DFT results

According to DFT-LDA, B8 BaO (at 12 GPa) has a mean atomic volume of 17 Å³/atom.
According to DFT (PBEsol), WNi7 in P-6m2 (-3% uniaxial strain along [1-100]) has a mean atomic volume of 11 Å³/atom.
According to r2SCAN meta-GGA, titanium palladium silicide (TiPd$_{3}$Si$_{5}$) in Imm2 has a mean atomic volume of 16 Å³/atom.
At the r2SCAN meta-GGA level, SrLa2Zn3Ag3 in P-62m shows a mean atomic volume of 25 Å³/atom.